DFT results

| Crystal | Space group | System | Method | Remark | Result |
|---|---|---|---|---|---|
| Mo2OsB2 | Pnnm, orthorhombic | (010) facet | r2SCAN | - | surface energy 2.9 J/m2 |
| Ni8GaAs2 | Immm, orthorhombic | (121) facet, without spin polarization | r2SCAN+rVV10 | - | surface energy 2.0 J/m2 |
| Ca2Hg7 | P-3m1 | (0001) surface | RPBE | on (0001), C nearest to Hg, O to Ca and Hg | energy of CO2's fragments side by side in RPBE 1.91 eV |
| NpTaO4 | C2/c, monoclinic | - | r2SCAN | - | shear modulus 68 GPa; Young's modulus 176 GPa |
| Fe5Co3 | Im-3m, cubic | (110) facet | BEEF-vdW, on RPBE's structures | - | adsorption energy of O by BEEF-vdW -0.72 eV |
| Fe6CoGa | P4/mmm, tetragonal | - | r2SCAN | - | largest atomic moment 2.85 μB; magnetisation 2.17 T; size of the spin polarisation at Fermi level 9 %; lead of parallel spins over the best other order 165 meV per magnetic atom |
| Sb5Se5S2 | C2/m | - | r2SCAN+rVV10 | - | formation energy -0.2 eV/atom |
| WGe2 (tungsten digermanide) | P6_222, hexagonal | (10-12) facet | r2SCAN | - | work function 4.7 eV |
| Li4TiS4 | I-42m, tetragonal | - | r2SCAN+rVV10 | - | bulk modulus 29 GPa |
| SrZn2P2 | P-3m1, trigonal | - | r2SCAN | - | formation energy -0.8 eV/atom |
| Y3Cu9Al2 | Immm, orthorhombic | (010) facet | r2SCAN | - | surface energy 1.4 J/m2 |
| Ag2MgGeSe4 | I-4, tetragonal | nitrogen-on-selenium substitution (N_Se) | the study of a defect (r2SCAN+rVV10, against HSE06's band edges) | - | defect's formation energy in mid-gap, under the growth that favours it 2.57 eV |